Computed values

Ba₂FeCoO₆ (Fm-3m) by PBEsol+DMFT -> computed energy band gap 0.00 eV
In₃GaAs₃Bi (P4/mmm) by DFT-r2SCAN -> ρ_calc 7.219 g cm⁻³, nearest-neighbor distance averaged over all atoms 2.716 Å, unit-cell parameter a 4.115 Å, lattice parameter c 11.52 Å, average distance from the Bi site to its 6 nearest neighbors 2.965 Å
LaAuSi (P6₃mc), at the lattice parameters of LaAuGe by DFT (LDA) -> computed energy band gap 0.00 eV
Ti4InPbN2 (P-6m2), -3.6% biaxial strain in the (0001) plane by r²SCAN-L -> cell volume per atom 14.4 Å³/atom
Na₂HgMnCl₆ (R3), ferromagnetic (0001) planes stacked antiferromagnetically by v2-sregTM -> maximum site-projected spin moment 4.433 μB
La₅P₄Sb (Immm) by PET-OMat-S (machine-learned potential) -> cell volume per atom 29.1 Å³/atom
Ag₃Sn₂Sb (P4/mmm) by DFT-PBEsol -> average DOS within approximately ±0.2 eV of the Fermi level 0.374 states/eV per atom
Pb4SSe2Te (P-4m2) by DFT (LDA) (remark: doubtful: it includes the strain energy of another functional's geometry) -> formation energy per atom -0.19 eV/atom
MnPtSe₃S (Pm), ferromagnetic alignment by rev-vdW-DF2 -> cell volume per atom 19.9 Å³/atom
B2 NiMn, ε_biax = +0.5% in the (001) plane by DFT (LDA) -> M_orb for the most magnetic atomic species 0.014 μB, strain energy per atom -0.001 meV atom⁻¹, average of the two in-plane principal stresses (tension taken as positive) 0.220 GPa
NbMo₃SSe₇ (P3m1), ε_biax = -1.6% in the (0001) plane by rVV10 -> computed energy band gap 0.00 eV
H₈P₂ClF (F-43m) by DFT (LDA) (remark: doubtful: it includes the strain energy of another functional's geometry) -> formation energy per atom -0.44 eV/atom
VNbFe₄ (F-43m) by SCAN (remark: doubtful: it includes the strain energy of another functional's geometry) -> formation energy per atom -0.01 eV/atom
Si₆H₂₂N₂O₆P₂ (P2₁/c) by vdW-DF-C09 (remark: doubtful: it includes the strain energy of another functional's geometry) -> formation energy per atom -0.57 eV/atom
Y₂Cr₂C₃ (C2/m), ε_biax = -2% in the (001) plane by PET-OMat-S (machine-learned potential) -> strain energy per atom 8.305 meV atom⁻¹, average of the two in-plane principal stresses (tension taken as positive) -5.172 GPa
ScZr₂As (Cmcm) by MACE-MPA-0 (machine-learned potential) -> softest optical mode frequency at q = 0 (negative if unstable) 88.14 1/cm